Calculated properties

Task: estimate the r²SCAN+rVV10 result for Cu2ZnAs2 (P21/c).
Answer: magnetic moment 0.00 μB/atom

Task: estimate the DFT (r2SCAN) result for Ga₂CuNi₃Ta₂ (Pn-3m).
Answer: magnetic moment 0.00 μB/atom

Task: estimate the DFT (r2SCAN) result for MgTcO3 (R-3).
Answer: magnetic moment 0.00 μB/atom

Task: estimate the DFT (r2SCAN) result for W2MoN6 (I41/amd).
Answer: magnetic moment 0.00 μB/atom

Q: What does optB86b-vdW give for RuAu₂S₈ (P-1)?
A: The magnetic moment is 0.00 μB/atom.

Q: What does DFT (r2SCAN) give for MoTi₄ (I4/m) (remark: the magnetic order is undecided)?
A: The magnetic moment is 0.00 μB/atom.

Q: What does r²SCAN+rVV10 give for NiBi₂SiS₆ (P1)?
A: The magnetic moment is 0.00 μB/atom.

Experimentally, Co5Y (P6/mmm) has a saturation moment per atom of 1.35 μB.
Task: estimate the DFT (r2SCAN) result for Co₅Y (Imma).
Answer: magnetic moment 1.31 μB/atom

Q: What does r²SCAN+rVV10 give for LaSi₃As₅ (P-1)?
A: The magnetic moment is 0.00 μB/atom.

Q: What does r²SCAN+U give for PtNiGeO₅ (Pnnm)?
A: The magnetic moment is 0.00 μB/atom.

Q: What does DFT (r2SCAN) give for YPt5Al2 (I4/mmm)?
A: The magnetic moment is 0.00 μB/atom.

Q: What does DFT (r2SCAN) give for Ba2Ag4O3 (P63/mmc)?
A: The magnetic moment is 0.00 μB/atom.

Q: What does DFT (r2SCAN) give for LiFeAs (P4/nmm)?
A: The magnetic moment is 0.00 μB/atom.

Task: estimate the DFT (r2SCAN) result for RuS₂ (ruthenium disulphide) (Pnnm).
Answer: magnetic moment 0.00 μB/atom

Task: estimate the hybrid DFT (HSE06) result for Cs2Fe2HfO3(PO4)2 (R3).
Answer: magnetic moment 0.00 μB/atom

Task: estimate the r²SCAN+rVV10 result for Ni₃NbSe₅ (P-3).
Answer: magnetic moment 0.03 μB/atom